Calculated properties

## Ba2LaIrO6 (Fm-3m, cubic)
r²SCAN results
Curie transition temperature: 253 K
magnetic transition temperature (MFA): 326 K
paramagnetic Curie temperature θ_p: 326 K
energy span of the magnon dispersion: 120 meV